Simulation summary

According to r2SCAN on r2SCAN+rVV10 geometries, a surface Hf atom (bonded to 5 O, and to Cl of the adsorbate; 1.7 Å below the adsorbate-free surface's top heavy atom) beside reacted HCl (split into Cl (on Hf) and H (on O)) on bare amorphous HfO2 (coverage 0.84 per nm²) (remark: one small patch, and a learned potential made the glass; other products may be lower) has a ground-state Bader charge of Hf of 2.60 e and a Hf Bader charge (core-hole state, incl. hole charge) of 2.71 e.